PBE0-D3(BJ)//ωB97X-D3(BJ) run on gas-phase NH2I fragmenting into NH2 and atomic iodine (remark: not checked against measurements) finished: D_0 = 1.80 eV
PBE0-D3(BJ)//ωB97X-D3(BJ) run on AlH(NH2)(g) dissociating to AlH(g) and NH2(g) (remark: not checked against measurements) finished: D_0 = 3.12 eV
r2SCAN-D4//ωB97X-D3(BJ) run on the gas-phase dissociation Al(nPr)Cl → AlCl + nPr (remark: not checked against measurements) finished: D_0 = 1.39 eV
r2SCAN-D4//ωB97X-D3(BJ) run on gas-phase SiOI fragmenting into SiO and atomic iodine (remark: not checked against measurements) finished: D_0 = 0.93 eV
CCSD(T)//ωB97X-D3(BJ) run on gas-phase dissociation Si(allyl)Cl3 → SiCl3 + allyl (remark: not checked against measurements) finished: D_0 = 3.36 eV
B2GP-PLYP-D3(BJ)//ωB97X-D3(BJ) run on the gas-phase dissociation SiH(SH) → Si(SH) + H (remark: not checked against measurements) finished: D_0 = 3.09 eV
ωB97M-V//ωB97X-D3(BJ) run on gas-phase dissociation TiCl3(NMe2) → TiCl2(NMe2) + Cl (remark: not checked against measurements) finished: D_0 = 3.93 eV
B2GP-PLYP-D3(BJ)//ωB97X-D3(BJ) run on gas-phase NbS homolysis to Nb and S (remark: not checked against measurements) finished: D_0 = 5.57 eV
r2SCAN-D4//ωB97X-D3(BJ) run on gas-phase dissociation WF6(NMe3) → WF5(NMe3) + F (remark: not checked against measurements) finished: D_0 = 4.22 eV
PBE0-D3(BJ)//ωB97X-D3(BJ) run on gas-phase SbF3 fragmenting into SbF2 and atomic fluorine (remark: not checked against measurements) finished: D_0 = 4.82 eV
PBE0-D3(BJ)//ωB97X-D3(BJ) run on gas-phase CoF2Cl fragmenting into CoF2 and atomic chlorine (remark: not checked against measurements) finished: D_0 = 2.07 eV
PBE0-D3(BJ)//ωB97X-D3(BJ) run on the gas-phase dissociation CH2FCN → CH2FC + N, parent molecule: fluoroacetonitrile (remark: not checked against measurements) finished: D_0 = 8.88 eV
CCSD(T)//ωB97X-D3(BJ) run on gas-phase dissociation Si(O)HMe → Si(O)H + CH3 (remark: not checked against measurements) finished: D_0 = 3.58 eV
B2GP-PLYP-D3(BJ)//ωB97X-D3(BJ) run on IrH(PF3)4(g) dissociating to IrH(PF3)3(g) and PF3(g) (remark: not checked against measurements) finished: D_0 = 1.95 eV
B2GP-PLYP-D3(BJ)//ωB97X-D3(BJ) run on gas-phase SiH2ClI fragmenting into SiH2Cl and atomic iodine (remark: not checked against measurements) finished: D_0 = 3.14 eV
B2GP-PLYP-D3(BJ)//ωB97X-D3(BJ) run on gas-phase dissociation AlMe2(SMe) → AlMe2 + SMe (remark: not checked against measurements) finished: D_0 = 3.90 eV
PBE0-D3(BJ)//ωB97X-D3(BJ) run on gas-phase dissociation IrCp(CO)(PH3) → IrCp(PH3) + CO (remark: not checked against measurements) finished: D_0 = 3.21 eV
ωB97M-V//ωB97X-D3(BJ) run on gas-phase dissociation ZrCl2(OMe) → ZrCl(OMe) + Cl (remark: not checked against measurements; a ground state's spin is unsure) finished: D_0 = 5.42 eV
PBE0-D3(BJ)//ωB97X-D3(BJ) run on the gas-phase dissociation EtC≡CEt → CH3CH2CC + C2H5, parent molecule: 3-hexyne (remark: not checked against measurements) finished: D_0 = 5.29 eV
r2SCAN-D4//ωB97X-D3(BJ) run on the gas-phase dissociation AlBr3(SMe2) → AlBr3 + Me2S (remark: not checked against measurements) finished: D_0 = 1.28 eV
B2GP-PLYP-D3(BJ)//ωB97X-D3(BJ) run on the gas-phase dissociation SiF2(SMe) → SiF(SMe) + F (remark: not checked against measurements) finished: D_0 = 4.63 eV
PBE0-D3(BJ)//ωB97X-D3(BJ) run on the gas-phase dissociation Ir(PF3)3 → Ir(PF3)2 + PF3 (remark: not checked against measurements) finished: D_0 = 2.00 eV
PBE0-D3(BJ)//ωB97X-D3(BJ) run on gas-phase BHFCl fragmenting into BHCl and atomic fluorine (remark: not checked against measurements) finished: D_0 = 7.04 eV
PBE0-D3(BJ)//ωB97X-D3(BJ) run on gas-phase SiHFClI fragmenting into SiHClI and atomic fluorine (remark: not checked against measurements) finished: D_0 = 6.20 eV
CCSD(T)//ωB97X-D3(BJ) run on the gas-phase dissociation RhS2 → RhS + S (remark: not checked against measurements; some of this molecule's thresholds have a large triples correction; a ground state's spin is unsure; a species has a lower, rearranged form) finished: D_0 = 3.25 eV
ωB97M-V//ωB97X-D3(BJ) run on gas-phase dissociation tBu-amd → (CH3)3CNCNC(CH3)3 + CH3, parent molecule: the neutral radical of the N,N'-di-tert-butylacetamidinato ligand (remark: not checked against measurements) finished: D_0 = 0.65 eV
PBE0-D3(BJ)//ωB97X-D3(BJ) run on gas-phase dissociation BMe(OiPr) → B(OiPr) + CH3 (remark: not checked against measurements) finished: D_0 = 2.61 eV
r2SCAN-D4//ωB97X-D3(BJ) run on gas-phase dissociation AsHEt → AsEt + H (remark: not checked against measurements) finished: D_0 = 2.90 eV
B2GP-PLYP-D3(BJ)//ωB97X-D3(BJ) run on gas-phase dissociation W(OMe)3 → W(OMe)2 + OCH3 (remark: not checked against measurements; a ground state's spin is unsure) finished: D_0 = 3.68 eV
r2SCAN-D4//ωB97X-D3(BJ) run on gas-phase dissociation SnMe3(CF3) → SnMe3 + CF3 (remark: not checked against measurements) finished: D_0 = 2.79 eV
r2SCAN-D4//ωB97X-D3(BJ) run on the gas-phase dissociation Hf(NMe2)2(OH) → Hf(NMe2)2 + OH (remark: not checked against measurements) finished: D_0 = 5.72 eV
B2GP-PLYP-D3(BJ)//ωB97X-D3(BJ) run on gas-phase dissociation TiCl(NMe2)2 → TiCl(NMe2) + NMe2 (remark: not checked against measurements) finished: D_0 = 3.63 eV